Computed values

Crystal & Space group & Case & Method & Formation energy E$_{f}$ [eV] \\
\hline
RuCuAl4 & P4/mmm & neutral Ru-on-Al antisite, 24-atom cell, from the pure elements & DFT (PBEsol) & 0.8 \\